Simulation summary

## HCHO* dissociation to HCO* + H* on C$_2$H$_5$/Ru(0001) with 5.9 C$_2$H$_5$ species/nm², 1.02 nm² cell
RPBE//rev-vdW-DF2 results
coverage-induced shift of the transition-state energy from its clean-surface value, both relative to the gas phase: 0.88 eV